First-principles data

Ba2Au6Tl3In3 in Pm
functional: r2SCAN
formation energy: -0.48 eV per atom

ordered WSe₀.₂₅S₁.₇₅ in Cm
functional: GFN1-xTB (tight binding)
remark: doubtful: it includes the strain energy of another functional's geometry
energy of mixing from WSe2 and WS2 in the P63/mmc structure: -6.428 meV/atom

HfAuN, (010) film, film thickness ~10 Å, plane indexed on the ordered lattice
functional: TM
work function: 3.98 eV

4Hb-TaS2 in P63/mmc
functional: HSEsol
density of states within about 0.4 eV of the Fermi level: 0.428 states/eV per atom

Y₂Pd₅PtSi in Cm
functional: SOGGA11
remark: doubtful: it includes the strain energy of another functional's geometry
formation energy: -0.95 eV per atom

Tl₂HfBr₂I₄ in C2/m
functional: GW (G₀W₀@PBEsol)
theoretical smallest direct gap: 3.524 eV

(010)-oriented ordered W₀.₅Mo₀.₅Si₀.₅Ge₁.₅ surface in Cm, 6.5 Å thick
functional: HSE06
work function: 4.88 eV

Sr₂HfTe₄ in Pbam
functional: r2SCAN
volume: 35.3 Å³ per atom